Simulation summary

Calculations on interstitial Zn in Cu5Ge2 [Cmcm] with r2SCAN (remark: with one Cu atom pushed out of its site) yield an insertion voltage for a single Zn atom of -0.09 V and a V(host + one Zn atom) − V(host) of 15.8 Å3.
Calculations on Au3 Ca1 In2 [Pnma, #62] (no spin) with r2SCAN yield an average volume per atom of 23.4 A^3/atom.
With r2SCAN, we obtain for the (310) face of Au2 Lu2 Sn1 [P4/mbm, #127] a workfunction of 4.04 eV.
Calculations on the (010) surface of Sr2PdGe3 [Fmmm] with r2SCAN yield a workfunction of 1.83 eV.
With HSE06, we obtain for O9 Sr4 Ta2 [P3̄c1, #165] a calculated band gap E_g of 5.82 eV. Measurements on O9 Sr4 Ta2 (cubic) find a band gap of 4.81 eV (powder).
With r2SCANh, we obtain for As4 Bi1 Cd7 P12 Si8 [P1, #1] a crystal density of 4.44 g/cm^3 and an energy relative to competing phases of 69 meV atom⁻¹.
Calculations on CuCd2InS4 [I-4] (elements: metals) with r2SCAN yield a lowest E_f (antisite pair) of 0.28 eV.
With HSEsol, we obtain for Mg8Cd15SnSe16S8 [P1] a net magnetization of 0.00 Bohr magnetons per atom.
Calculations on matlockite-type GdOCl with r2SCAN yield an average volume per atom of 17.4 A^3/atom.
Calculations on the (100) face of In1 Sb1 [P4/nmm, #129] with r2SCAN+rVV10 yield a surface energy of 0.44 J/m2.
Calculations on Rb2 Se1 Te2 Ti1 [C2/c, #15] with r2SCAN+rVV10 yield a crystal density of 4.16 g/cm^3 and an E_coh per atom of 3.58 eV per atom.
Calculations on the (001) surface of C2HN7O6 [P21/c] with r2SCAN+rVV10 yield a surface energy of 0.21 J/m2.
With r2SCAN+rVV10, we obtain for F3 Mg1 Na1 [Pnma, #62] a bulk modulus B of 81 GPa. In experiments on it, the bulk modulus is 75.7 GPa (perovskite, 298 K, adiabatic, Voigt-Reuss-Hill average).
Calculations on Ge1 In4 Sb2 Te1 [I4̄, #82] with r2SCAN yield a ⟨γ⟩_Wulff of 0.48 J/m2, a Wulff area ratio A_{hkl}/A_total for the dominant form of 63 %, a Wulff shape flatness of 1.028, a particle elongation (Gibbs–Wulff construction) of 1, a sphericity of the Wulff shape of 0.93 and a formation energy of a 5 nm nanoparticle of -0.114 eV per atom.
With GW (G0W0 from r2SCAN), we obtain for La₃Al₅O₁₂ garnet (start: r²SCAN) a calculated band gap E_g of 6.12 eV.
With r2SCAN, we obtain for Li60Ta11NbO60 [C2/m] a ΔE_f of -2.53 eV per atom.